Q: What does r2SCAN give for La3NiAl5 (P-62m, no. 189)?
A: The interband ε2 averaged over 800–2500 nm is 32.

Task: estimate the r2SCAN result for SrZrSi2O7 (P2_1/c, no. 14).
Answer: Zr 4d orbital occupancy per atom 1.7, DOS-weighted average of E − E_VBM over occupied Zr 4d states -3.19 eV, Si 3p orbital occupancy per atom 0.9, DOS-weighted average of E − E_VBM over occupied Si 3p states -3.89 eV, O 2p orbital occupancy per atom 5.1 and DOS-weighted average of E − E_VBM over occupied O 2p states -2.26 eV

Task: estimate the r2SCAN+rVV10 result for C22H20N6O10Zn (P-1, no. 2).
Answer: effective hole mass along a direction 2° from the a axis 0.90 mₑ and mh* (7° from b*) 18 mₑ

Q: What does r2SCAN give for W5P4 (I4/m, no. 87)?
A: The bare intraband plasma frequency ħω_p is 3.88 eV, the lowest unscreened intraband plasma energy over electric-field directions is 2.69 eV, the lowest plasmon energy ħω_pl is 23.31 eV, the opaque-surface solar absorptance α_sol is 49 %, the light transmittance τv of a 10 nm layer is 20 % and the width of the energy range where the principal components of Re ε differ in sign is 0.00 eV.

Q: What does r2SCAN give for TaRh2Ir (P4/mmm)?
A: The interband ε2 averaged over 800–2500 nm is 28.

Task: estimate the r2SCAN result for MoCoPt6 (C2/m, no. 12).
Answer: G 101 GPa, elastic modulus 268 GPa, Poisson coefficient 0.33, mass per unit volume 18.5 g/cm^3, inverse volume compressibility 261 GPa and AU 0.68

Task: estimate the r2SCAN+rVV10 result for Sr9As4S15 (R3m, no. 160).
Answer: mean atomic volume 25.6 Å3/atom

Q: What does r2SCAN+rVV10 give for BaSn3Sb2 (C2/m, no. 12)?
A: The D(EF) is 0.38 per eV per atom.